Compound  Space group  Case  Theory  Remark  Surface energy per unit area [J/m2]
nickel selenite (100) surface  Pnma, No. 62  film thickness 11.7 Å  PBEsol  not the ground state  0.56
Ti2Sc2Ge2N (100) surface  I4/mmm, No. 139  film thickness 8.0 Å  r2SCAN  -  1.70
InHf2B2 (110) surface  Cmmm, No. 65  film thickness 9.1 Å  MS0  doubtful: it includes the strain energy of another functional's geometry  2.31
BNbO4 (110) surface  F-43m, No. 216  film thickness 13.4 Å  SevenNet-l3i5 (machine-learned potential)  -  1.54
ordered Cd0.2Zn0.8Se0.8Te0.2 (11-20) surface  R3m, No. 160  film thickness 4.1 Å  HSE06  -  0.19
CuRu4Nb3 (100) surface  I4/mmm, No. 139  film thickness 11.0 Å  PET-MAD-S 1.6 (machine-learned potential)  -  2.45
YCaSe2F (100) surface  P4/nmm, No. 129  film thickness 7.9 Å  HSE06  doubtful: it includes the strain energy of another functional's geometry  0.60
CuZrLa (001) surface  Cmcm, No. 63  film thickness 9.9 Å  r²SCAN+D3(BJ)  -  1.45
HgP2  P63/mmc  (11-20) surface, 8.2 Å film  MACE-MPA-0 (machine-learned potential)  -  0.29
AlAuHf (10-10) surface  P-62m, No. 189  film thickness 11.7 Å  MACE-MPA-0 (machine-learned potential)  -  1.72
Ag5Al  P-62m  (10-10) surface, 4.3 Å film  r2SCAN  -  1.07
Ca4Mg  I4/m  (110) surface, 6.8 Å film  HISS  doubtful: it includes the strain energy of another functional's geometry  0.48